Relaxed structures from a DFT study of these cases:
- the reaction La(OH)2* + Cl* + H2O(g) → La(OH)3* + HCl(g) at a top La atom (originally bonded to 8 Cl) on LaCl3(10-10)
- the reaction La(OH)3* → La vacancy + La(OH)3(g) at a top La atom (originally bonded to 8 Cl) on LaCl3(10-10)
- the reaction La* + 3 Cl* → La vacancy + LaCl3(g) at a top La atom (originally bonded to 8 Cl) on LaCl3(10-10)
- the reaction La* + 3 Cl* + 3 H2O(g) → La vacancy + La(OH)3(g) + 3 HCl(g) at a top La atom (originally bonded to 8 Cl) on LaCl3(10-10)
- the etch reaction LaCl3(s) + 3 H2O(g) → La(OH)3(g) + 3 HCl(g) of bulk LaCl3 (P63/m)
- a top La atom (originally bonded to 8 Cl) carrying 2 OH (the surface has 2 Cl fewer) on LaCl3(10-10)
- a top La atom (originally bonded to 8 Cl) carrying 3 OH (the surface has 3 Cl fewer) on LaCl3(10-10)

They can include metastable forms and reference structures, such as a clean host or a free molecule. Learned potentials proposed many of the starting structures, and made any amorphous part.

A slab (69 Cl, 3 H, 24 La and 3 O atoms), relaxed in r2SCAN+rVV10 with the first 24 atoms held:
99
Lattice="14.9225 0 0 7.4612 13.1115 0 0 0 32.5" pbc="T T F"
Cl 4.605 1.092 6.001
Cl 12.065 1.092 6
Cl 4.604 5.463 6
Cl 12.065 5.463 6
Cl 12.065 9.834 6
Cl 19.526 9.833 6.001
Cl 1.692 1.092 7.381
Cl 9.152 1.092 7.381
Cl 9.153 5.463 7.381
Cl 16.614 5.463 7.381
Cl 9.153 9.833 7.381
Cl 16.614 9.833 7.381
La 3.735 3.277 7.649
La 11.196 3.277 7.649
La 11.196 7.648 7.649
La 18.657 7.647 7.649
La 11.196 12.018 7.649
La 18.657 12.018 7.649
Cl 6.613 3.278 7.957
Cl 14.074 3.277 7.956
Cl 6.613 7.648 7.957
Cl 14.074 7.648 7.956
Cl 14.074 12.018 7.957
Cl 21.535 12.018 7.956
Cl 4.501 1.087 9.483
Cl 11.953 1.1 9.478
Cl 4.493 5.445 9.484
Cl 11.958 5.477 9.486
Cl 11.963 9.841 9.485
Cl 19.414 9.825 9.476
La 7.436 1.079 9.765
La 14.886 1.096 9.77
La 7.424 5.452 9.765
La 14.886 5.472 9.772
La 7.422 9.833 9.762
La 14.897 9.846 9.785
Cl 1.927 3.275 9.984
Cl 9.402 3.279 9.971
Cl 9.387 7.654 9.979
Cl 16.857 7.651 9.986
Cl 9.389 12.021 9.98
Cl 16.88 12.008 9.96
Cl 6.235 7.622 11.349
Cl 21.167 12.021 11.326
Cl 6.316 3.225 11.394
Cl 13.712 3.3 11.363
Cl 13.75 7.693 11.401
Cl 13.804 12.027 11.401
Cl 8.756 1.034 12.456
Cl 1.054 1.075 12.516
Cl 8.55 5.471 12.46
Cl 16.025 5.455 12.492
Cl 8.518 9.855 12.493
Cl 16.136 9.89 12.524
Cl 12.781 1.069 13.677
Cl 20.234 9.848 13.652
H 18.022 11.941 13.732
Cl 5.494 1.055 13.844
Cl 5.463 5.381 13.908
Cl 12.922 5.504 13.871
Cl 12.981 9.911 13.94
La 7.393 7.635 14.03
La 7.494 3.166 14.112
La 14.843 3.275 14.081
La 14.9 7.683 14.11
La 7.23 12.008 14.132
Cl 10.37 3.368 14.188
La 15.062 12.1 14.19
Cl 17.803 7.629 14.329
Cl 10.329 7.678 14.348
Cl 2.862 3.252 14.388
Cl 10.305 12.015 14.392
O 17.613 11.987 14.609
O 8.387 1.072 15.43
La 10.878 0.96 15.815
Cl 0.647 1.037 15.935
Cl 8.215 5.47 15.858
Cl 15.687 5.452 15.909
Cl 8.144 9.877 15.902
O 20.317 11.938 15.874
Cl 15.722 9.856 15.96
La 18.6 10.022 15.988
La 3.647 1.076 16.158
La 11.073 5.433 16.151
La 3.653 5.514 16.192
La 11.1 9.841 16.171
H 7.947 1.155 16.291
Cl 13.036 3.21 16.374
Cl 5.688 7.723 16.353
Cl 5.823 3.093 16.493
Cl 13.133 7.653 16.465
Cl 13.259 12.168 16.527
H 20.707 12.08 16.747
Cl 10.015 3.108 17.575
Cl 2.852 3.287 17.824
Cl 10.207 7.646 17.799
Cl 17.769 7.722 17.762
Cl 10.285 11.999 17.85
Cl 17.859 12.118 17.8

A slab (69 Cl, 3 H, 24 La and 3 O atoms), relaxed in r2SCAN+rVV10 with the first 24 atoms held:
99
Lattice="14.9225 0 0 7.4612 13.1115 0 0 0 32.5" pbc="T T F"
Cl 4.605 1.092 6.001
Cl 12.065 1.092 6
Cl 4.604 5.463 6
Cl 12.065 5.463 6
Cl 12.065 9.834 6
Cl 19.526 9.833 6.001
Cl 1.692 1.092 7.381
Cl 9.152 1.092 7.381
Cl 9.153 5.463 7.381
Cl 16.614 5.463 7.381
Cl 9.153 9.833 7.381
Cl 16.614 9.833 7.381
La 3.735 3.277 7.649
La 11.196 3.277 7.649
La 11.196 7.648 7.649
La 18.657 7.647 7.649
La 11.196 12.018 7.649
La 18.657 12.018 7.649
Cl 6.613 3.278 7.957
Cl 14.074 3.277 7.956
Cl 6.613 7.648 7.957
Cl 14.074 7.648 7.956
Cl 14.074 12.018 7.957
Cl 21.535 12.018 7.956
Cl 4.5 1.089 9.484
Cl 11.954 1.093 9.481
Cl 4.496 5.453 9.487
Cl 11.959 5.47 9.487
Cl 11.962 9.84 9.484
Cl 19.418 9.831 9.48
La 7.434 1.084 9.759
La 14.888 1.095 9.767
La 7.423 5.46 9.774
La 14.883 5.464 9.775
La 7.425 9.833 9.764
La 14.895 9.841 9.778
Cl 1.928 3.278 9.978
Cl 9.401 3.286 9.964
Cl 16.854 7.645 9.981
Cl 9.388 7.652 9.976
Cl 9.395 12.021 9.977
Cl 16.876 12.005 9.956
Cl 6.316 3.241 11.386
Cl 13.719 3.271 11.383
Cl 6.239 7.652 11.381
Cl 13.739 7.679 11.391
Cl 13.8 12.024 11.394
Cl 21.207 12.022 11.353
Cl 8.757 1.049 12.423
Cl 1.118 1.102 12.498
Cl 16.032 5.449 12.488
Cl 8.565 5.476 12.466
Cl 8.571 9.836 12.484
Cl 16.126 9.865 12.505
H 18.042 11.926 13.651
Cl 12.852 0.997 13.807
Cl 5.508 1.071 13.813
Cl 20.312 9.944 13.815
Cl 5.486 5.399 13.914
Cl 12.929 5.478 13.864
Cl 12.983 9.896 13.926
La 7.519 3.172 14.095
La 14.856 3.27 14.111
La 7.404 7.642 14.071
La 14.894 7.66 14.089
La 7.436 12.028 14.097
La 15.084 12.102 14.142
Cl 10.387 3.312 14.227
Cl 17.804 7.665 14.34
Cl 2.908 3.295 14.386
Cl 10.357 7.643 14.355
Cl 10.393 12.014 14.369
O 17.627 11.968 14.525
O 8.355 1.056 15.411
La 10.809 0.877 15.931
Cl 0.782 1.093 15.911
Cl 8.238 5.457 15.869
Cl 15.71 5.461 15.908
Cl 8.242 9.848 15.887
Cl 15.637 9.843 15.959
La 3.712 1.107 16.148
La 18.462 10.046 16.074
H 7.838 1.131 16.228
La 11.094 5.394 16.158
La 3.674 5.541 16.187
La 11.139 9.804 16.173
Cl 13.064 3.234 16.416
Cl 5.687 7.712 16.396
Cl 5.881 3.087 16.494
Cl 13.151 7.617 16.461
Cl 20.541 12.056 16.465
Cl 13.337 12.212 16.519
O 17.667 12.044 17.205
Cl 10.007 3.069 17.631
Cl 2.921 3.322 17.832
Cl 10.247 7.619 17.813
Cl 17.724 7.75 17.79
Cl 10.36 11.996 17.822
H 16.901 11.98 17.785

A slab (69 Cl, 3 H, 24 La and 3 O atoms), relaxed in r2SCAN+rVV10 with the first 24 atoms held:
99
Lattice="14.9225 0 0 7.4612 13.1115 0 0 0 32.5" pbc="T T F"
Cl 4.605 1.092 6.001
Cl 12.065 1.092 6
Cl 4.604 5.463 6
Cl 12.065 5.463 6
Cl 12.065 9.834 6
Cl 19.526 9.833 6.001
Cl 1.692 1.092 7.381
Cl 9.152 1.092 7.381
Cl 9.153 5.463 7.381
Cl 16.614 5.463 7.381
Cl 9.153 9.833 7.381
Cl 16.614 9.833 7.381
La 3.735 3.277 7.649
La 11.196 3.277 7.649
La 11.196 7.648 7.649
La 18.657 7.647 7.649
La 11.196 12.018 7.649
La 18.657 12.018 7.649
Cl 6.613 3.278 7.957
Cl 14.074 3.277 7.956
Cl 6.613 7.648 7.957
Cl 14.074 7.648 7.956
Cl 14.074 12.018 7.957
Cl 21.535 12.018 7.956
Cl 4.498 1.084 9.482
Cl 11.955 1.095 9.482
Cl 4.493 5.455 9.488
Cl 11.96 5.47 9.49
Cl 11.963 9.839 9.484
Cl 19.417 9.833 9.477
La 7.434 1.074 9.76
La 14.889 1.092 9.766
La 7.416 5.463 9.765
La 14.886 5.467 9.775
La 7.423 9.835 9.766
La 14.898 9.846 9.789
Cl 1.931 3.276 9.976
Cl 9.395 3.285 9.968
Cl 9.384 7.655 9.975
Cl 16.857 7.65 9.984
Cl 9.394 12.017 9.977
Cl 16.88 12.004 9.953
Cl 6.301 3.235 11.372
Cl 13.733 3.272 11.379
Cl 6.228 7.663 11.381
Cl 13.749 7.683 11.398
Cl 13.811 12.017 11.403
Cl 21.205 12.022 11.359
Cl 8.757 1.022 12.422
Cl 1.13 1.086 12.495
Cl 8.537 5.497 12.451
Cl 16.057 5.454 12.484
Cl 8.556 9.837 12.493
Cl 16.144 9.885 12.527
Cl 12.864 1.016 13.796
Cl 5.518 1.056 13.816
Cl 20.291 9.948 13.828
H 18.073 11.969 13.809
Cl 5.479 5.404 13.911
Cl 12.965 5.46 13.866
Cl 12.997 9.9 13.944
Cl 10.411 3.351 14.041
La 7.508 3.174 14.05
La 14.896 3.264 14.089
La 7.399 7.644 14.071
La 14.902 7.662 14.097
La 7.426 12.027 14.114
La 15.119 12.113 14.198
Cl 10.34 7.619 14.346
Cl 2.928 3.276 14.385
Cl 17.82 7.665 14.357
Cl 10.391 11.99 14.378
O 17.618 12.005 14.664
O 8.373 1.18 15.411
Cl 0.794 1.079 15.912
La 10.832 1.139 15.927
Cl 8.23 5.398 15.876
Cl 15.724 5.445 15.908
Cl 8.23 9.84 15.896
Cl 15.654 9.808 15.96
La 11.088 5.299 16.133
La 18.469 10.019 16.092
La 3.724 1.074 16.152
H 7.845 1.158 16.224
La 3.679 5.52 16.194
La 11.138 9.754 16.173
Cl 13.104 3.192 16.417
Cl 5.692 7.706 16.402
Cl 5.884 3.086 16.489
Cl 13.155 7.599 16.454
Cl 20.488 12.082 16.461
Cl 13.363 12.234 16.53
O 10.27 3.215 17.1
H 9.408 3.288 17.525
Cl 17.401 12.228 17.713
Cl 2.929 3.298 17.833
Cl 10.239 7.549 17.795
Cl 17.741 7.726 17.798
Cl 10.38 11.957 17.82

A slab (69 Cl, 3 H, 24 La and 3 O atoms), relaxed in r2SCAN+rVV10 with the first 24 atoms held:
99
Lattice="14.9225 0 0 7.4612 13.1115 0 0 0 32.5" pbc="T T F"
Cl 4.605 1.092 6.001
Cl 12.065 1.092 6
Cl 4.604 5.463 6
Cl 12.065 5.463 6
Cl 12.065 9.834 6
Cl 19.526 9.833 6.001
Cl 1.692 1.092 7.381
Cl 9.152 1.092 7.381
Cl 9.153 5.463 7.381
Cl 16.614 5.463 7.381
Cl 9.153 9.833 7.381
Cl 16.614 9.833 7.381
La 3.735 3.277 7.649
La 11.196 3.277 7.649
La 11.196 7.648 7.649
La 18.657 7.647 7.649
La 11.196 12.018 7.649
La 18.657 12.018 7.649
Cl 6.613 3.278 7.957
Cl 14.074 3.277 7.956
Cl 6.613 7.648 7.957
Cl 14.074 7.648 7.956
Cl 14.074 12.018 7.957
Cl 21.535 12.018 7.956
Cl 4.49 1.09 9.488
Cl 11.953 1.086 9.47
Cl 4.499 5.453 9.489
Cl 11.967 5.465 9.497
Cl 11.961 9.848 9.485
Cl 19.429 9.833 9.497
La 7.426 1.092 9.743
La 14.894 1.089 9.763
La 7.432 5.461 9.775
La 14.884 5.459 9.783
La 7.422 9.834 9.786
La 14.899 9.843 9.77
Cl 9.411 3.29 9.943
Cl 16.875 12.009 9.941
Cl 1.914 3.271 9.972
Cl 16.858 7.632 9.967
Cl 9.395 7.664 9.968
Cl 9.376 12.021 9.977
Cl 13.661 3.176 11.422
Cl 6.339 3.262 11.387
Cl 6.297 7.639 11.405
Cl 13.76 7.681 11.372
Cl 13.813 12.036 11.396
Cl 21.147 12.097 11.446
Cl 8.758 1.09 12.339
Cl 8.662 5.466 12.438
Cl 16.135 9.838 12.441
Cl 1.163 1.103 12.494
Cl 16.061 5.39 12.463
Cl 8.612 9.884 12.473
H 12.899 0.969 13.193
Cl 13.023 5.536 13.747
Cl 5.602 1.09 13.831
Cl 5.626 5.381 13.936
Cl 5.596 9.801 13.9
Cl 13.084 9.918 13.927
Cl 10.613 3.309 14.033
La 15.023 7.654 14.031
O 13.274 1.018 14.086
La 7.652 3.154 14.085
La 7.568 7.621 14.086
Cl 18.086 11.982 14.086
La 7.458 12.109 14.13
La 15.138 12.152 14.105
La 14.759 3.174 14.152
Cl 17.939 7.6 14.322
Cl 10.493 7.667 14.303
Cl 2.963 3.242 14.402
Cl 10.437 12.061 14.393
O 8.611 1.139 15.297
La 11.326 1.138 15.741
Cl 8.481 5.372 15.844
Cl 15.862 9.852 15.829
O 13.049 3.29 15.92
Cl 15.755 5.385 15.899
Cl 8.376 9.835 15.894
Cl 0.817 1.14 16.023
La 11.363 5.378 16.041
La 18.692 9.839 16.132
La 3.807 1.097 16.176
H 8.269 1.104 16.203
La 3.766 5.428 16.159
La 11.253 9.812 16.162
Cl 13.329 7.632 16.41
Cl 5.955 3.119 16.487
Cl 5.828 7.607 16.459
Cl 20.695 12.02 16.494
Cl 13.44 12.198 16.485
H 13.462 3.208 16.79
Cl 17.637 12.219 17.47
Cl 10.531 3.134 17.631
Cl 10.44 7.566 17.749
Cl 17.812 7.657 17.777
Cl 10.477 11.991 17.842
Cl 3.009 3.29 17.879

A molecule (3 H, 1 La and 3 O atoms), relaxed in r2SCAN+rVV10:
7
pbc="F F F"
La -0.122 0.272 0.5
O 1.857 -0.504 0.838
H 2.723 -0.912 0.83
O -1.674 -1.214 0.364
H -2.288 -1.917 0.155
O -0.243 1.847 -0.964
H -0.254 2.428 -1.723
